Calculated properties

| Formula | Symmetry | Case | Functional | Remark | Be 1s XPS binding energy shift from the pristine host (initial-state approximation, one atom 2.6 Å away from the defect center) [eV] | Be 1s XPS binding energy shift from the pristine host (initial-state approximation, one atom 3.0 Å away from the defect center) [eV] | Be 1s XPS binding energy shift from the pristine host (initial-state approximation, one atom 3.2 Å away from the defect center) [eV] |
|---|---|---|---|---|---|---|---|
| wurtzite BeO | P63mc | B on Be's site, charge -3 | r2SCAN | such values missed their lab check, which had only other elements; functionals differ on Be's initial-state shifts | -1.95 | -1.58 | -1.88 |